Calculated properties

Na2Ba2UO2S4 (P-1, No. 2), substitutional P on the O site (P_O), 1 in 6 by PBEsol -> total spin moment ms of the cell 1 Bohr magnetons
SnGe2 (I4_1/amd, No. 141), substitutional Al on the Sn site (Al_Sn), 1 in 10 by PBEsol -> energy of substitution 0.08 eV
Cr3GaTiSe8 (R3m, No. 160), neutral Se self-interstitial (Se_i), 26-atom cell by r2SCAN -> total spin moment ms of the cell 17.98 Bohr magnetons, maximum spin magnetic moment on a single atom 3.015 Bohr magnetons
Mg3Pt2PdGa3 (P-62m, No. 189), (10-10) surface, 18.1 Å film by r2SCAN+D3(BJ)-ATM -> calculated Eg 0.00 eV
CaCoNiGe2 (I-4m2, No. 119), neutral vacancy on the Co sublattice (V_Co), 25-atom cell, from the pure elements by PET-OMat-S (machine-learned potential) -> ΔEf 0.52 eV
Zr2NbPd (P4/mmm, No. 123), (110) surface, 7.1 Å film by HISS (remark: doubtful: it includes the strain energy of another functional's geometry) -> specific surface energy 2.07 J/m²
NbWS2Te2 (Cm, No. 8), 2D sheet, 1 layer by r2SCAN+D3(BJ) (remark: doubtful) -> work function 5.07 eV
PdZnF6 (R-3), (11-20) surface, 10.0 Å film by HISS -> calculated Eg 3.88 eV